Computed values

Crystal, Case, Method, Remark, Result
"Si(100)-(2×1), with one NH2 and one H on each dimer, and every NH2 on the same side of the row", "etch step (*Si)2(*SiH)Si(NH2) + HF(g) + HF(g) → (*Si)2SiF(NH2) + *SiH2 + HF(g) (HF breaking the Si-Si dimer bond, with a second HF as the proton's relay), 1.18 nm² cell", r²SCAN+rVV10, not checked against measurements, "co-adsorption energy of both molecules before reaction (negative if bound) -1.70 eV; reaction energy (from the separated reactants to the separated products) -1.49 eV; reaction energy (from the separated reactants to the separated products, at the best site found) -1.57 eV; reaction energy (from the separated reactants to the adsorbed products, before desorption) -1.99 eV; desorption energy of the gaseous product 0.50 eV"
"NH2/NH-terminated β-Si3N4(0001) (6.0 and 6.0 nm⁻², respectively)", "etch step (*N)2TiF2 + HF(g) + H2O(g) → (*N)TiF3 + *NH + H2O(g) (HF breaking the Ti-N back bond, with H2O as the proton's relay; once the site has reacted with 1 HF; Ti in place of the reacting Si atom; the site also has a dative bond to *NH2), A = 1.50 nm² per surface cell", ωB97M-V//r²SCAN+rVV10, not checked against measurements; a proton is already shared or passed in the adsorbed state, co-adsorption energy of both molecules before reaction (negative if bound) -1.28 eV